{"compound": "CaMgNbN3", "space_group": "C2", "method": "DFT-r2SCAN", "average electron effective mass [m_0]": 0.61}
{"compound": "SrCaO2", "space_group": "R-3m", "system": "1 + 1 superlattice", "method": "rSCAN", "average electron effective mass [m_0]": 0.54}
{"compound": "SrSbO2Cl", "space_group": "P21/m", "method": "DFT-r2SCAN", "average electron effective mass [m_0]": 0.94}
{"compound": "Fe2TiSi", "space_group": "Fm-3m", "method": "DFT-PBEsol", "remark": "doubtful", "average electron effective mass [m_0]": 0.85}
{"compound": "CeSnO4", "space_group": "P4/mmm", "system": "1 + 1 superlattice", "method": "DFT-HSE06", "average electron effective mass [m_0]": 0.31}
{"compound": "Rh2BiSbS2", "space_group": "P21", "system": "4 + 4 superlattice", "method": "vdW-DF2", "remark": "doubtful", "average electron effective mass [m_0]": 1.77}
{"compound": "AgAuGeO2", "space_group": "C2/c", "method": "WC", "average electron effective mass [m_0]": 0.30}
{"compound": "KYbSe2", "space_group": "P63/mmc", "method": "DFT-PBEsol", "average electron effective mass [m_0]": 0.48}
{"compound": "Y2TaNbO8", "space_group": "I-4", "system": "1 + 1 superlattice", "method": "mBJ", "average electron effective mass [m_0]": 3.27}
{"compound": "HfFeZn4", "space_group": "F-43m", "method": "DFT-r2SCAN", "average electron effective mass [m_0]": 3.63}
{"compound": "Ca2ZnCdP2", "space_group": "Cm", "system": "1 + 1 superlattice", "method": "SCAN", "average electron effective mass [m_0]": 0.38}
{"compound": "Ag2AlGaS4", "space_group": "P3m1", "system": "1 + 1 superlattice", "method": "DFT-r2SCAN", "average electron effective mass [m_0]": 0.36}
{"compound": "CsKCAs2", "space_group": "C2/m", "system": "4 + 4 superlattice", "method": "DFT-HSE06", "remark": "doubtful", "average electron effective mass [m_0]": 1.24}
{"compound": "Zn2SiGeP2Sb2", "space_group": "P1", "system": "1 + 1 superlattice", "method": "GLLB-SC", "remark": "doubtful", "average electron effective mass [m_0]": 0.16}
{"compound": "HfO2", "space_group": "Pmn21", "method": "DFT-PBEsol", "remark": "doubtful", "average electron effective mass [m_0]": 1.13}
{"compound": "SnPbMg2Se2Te2", "space_group": "P3m1", "system": "2 + 2 superlattice", "method": "DFT-HSE06", "average electron effective mass [m_0]": 0.37}
{"compound": "K6OSeS", "space_group": "P3m1", "system": "1 + 1 superlattice", "method": "DFT-PBEsol", "average electron effective mass [m_0]": 0.31}
{"compound": "NbIrSi", "space_group": "F-43m", "method": "DFT-r2SCAN", "average electron effective mass [m_0]": 0.23}
{"compound": "MgSiAsP", "space_group": "P-4", "system": "2 + 2 superlattice", "method": "r2SCAN+D4", "average electron effective mass [m_0]": 0.36}
{"compound": "In2Ga2P2AsSb", "space_group": "P-4", "system": "2 + 2 superlattice", "method": "DFT-r2SCAN", "average electron effective mass [m_0]": 0.05}
{"compound": "CsAuTe", "space_group": "Cmcm", "method": "DFT-r2SCAN", "average electron effective mass [m_0]": 0.46}
{"compound": "1T-HfS2", "space_group": "P-3m1", "method": "DFT (LDA)", "average electron effective mass [m_0]": 0.56}
{"compound": "Ba2Sr2SeSTe2", "space_group": "Pmm2", "system": "1 + 1 superlattice", "method": "DFT-r2SCAN", "remark": "doubtful", "average electron effective mass [m_0]": 0.40}
{"compound": "PtGeO", "space_group": "Pca21", "method": "DFT-r2SCAN", "average electron effective mass [m_0]": 0.28}